| Crystal | Symmetry | Theory | Calculated bandgap energy [eV] |
|---|---|---|---|
| BiInPb2S5 | Cmc21, #36 | M08-HX | 4.3 |